Computed values

1. CuPt-ordered InGaSb2 [R3m], (11-20) surface, 4.5 Å film: DFT-r2SCAN electron affinity 3.78 eV
2. Al2GaP2As [P3m1], (11-20) surface, 5.9 Å film: PBEsol+D3(BJ) electron affinity 5.06 eV
3. CdTe, (110) face, thickness t = 7.0 Å: PBE0@PBE electron affinity 3.30 eV [measured: CdTe (zinc blende, F-43m): electron affinity = 4.3 eV]
4. zinc-blende AlP, (110) face, thickness t = 3.9 Å: DFT-PBEsol electron affinity 3.85 eV
5. GaBP2 [P3m1], (11-20) surface, 3.5 Å film: RPBE electron affinity 4.19 eV
6. La2SnS5 [Pbam, No. 55], (100) face, thickness t = 11.9 Å: DFT-PBE electron affinity 5.48 eV
7. Bi4O4Cl3Br [Amm2, No. 38], sheet, number of layers: 1: DFT-HSE06 electron affinity 4.49 eV
8. beta-NaS, (11-20) face, thickness t = 6.7 Å: DFT-PBE electron affinity 2.59 eV
9. scheelite SrWO4 [I41/a], (001) surface, 11.8 Å film: DFT-PBEsol electron affinity 2.85 eV
10. Li4NH [I4_1/a, No. 88], (001) face, thickness t = 4.9 Å: DFT-PBEsol electron affinity 1.42 eV
11. Bi2O2Se [I4/mmm, No. 139], (101) face, thickness t = 3.7 Å: HSE06@PBE electron affinity 3.29 eV
12. Mo3S4SeTe [Cm, No. 8], sheet, 3L: optB86b-vdW (remark: doubtful) electron affinity 3.97 eV
13. AlYO3 [P3m1, No. 156], (11-20) face, thickness t = 6.6 Å: DFT (LDA) electron affinity 1.76 eV
14. Sb2Te3 [R-3m, No. 166], sheet, number of layers: 1: DFT (LDA) electron affinity 4.44 eV
15. ordered GaP0.5As0.5 [P3m1, No. 156], (11-20) face, thickness t = 3.9 Å: DFT (LDA) electron affinity 3.95 eV
16. Hf2S2SeTe [Pm, No. 6], sheet, number of layers: 1: r2SCAN+D3(BJ) electron affinity 4.80 eV
17. Cd3Se2Te [P3m1, No. 156], (11-20) face, thickness t = 9.0 Å: DFT (LDA) electron affinity 4.49 eV
18. YLuCl6, S substitutional on Cl (S(Cl)) in a sheet, 1 in every 24 substituted: DFT-PBEsol electron affinity 6.61 eV
19. InN, (10-10) face, thickness t = 9.3 Å: PW91 electron affinity 4.81 eV [measured: InN (P63mc): electron affinity = 5.8 eV (approximate value)]
20. tetragonal SrHfO3 [I4/mcm], (100) surface, 11.4 Å film: vdW-DF-C09 electron affinity 1.91 eV
21. In2AlSb2As [Imm2], (100) surface, 8.8 Å film: DFT-PBE electron affinity 3.80 eV
22. wolframite-type MgWO4 [P2/c, No. 13], (010) face, thickness t = 17.3 Å: DFT-HSE06 electron affinity 3.23 eV
23. Ge [I4/mmm, No. 139], (100) face, 10.3-Å-thick slab passivated with hydrogen: DFT-PBE electron affinity 3.76 eV
24. ordered In0.5Al0.5Sb [P3m1, No. 156], (11-20) face, thickness t = 4.5 Å: DFT-PBEsol electron affinity 3.78 eV